crystal	space group	functional	birefringence at 589 nm (if below the direct band gap)	refractive index at 589 nm (for photon energies below the direct gap)
K34Cd5SiO24	P31m, trigonal	r2SCAN with independent particles and HSE06's gap, at 589 nm	0.013	1.80